| Formula | Space group | System | Theory | Remark | top zone-centre optical mode [1/cm] |
|---|---|---|---|---|---|
| TaWSi4 | Cmmm | -0.75% uniaxial strain along [001] | PET-MAD-S 1.6 (machine-learned potential) | without LO-TO splitting | 388 |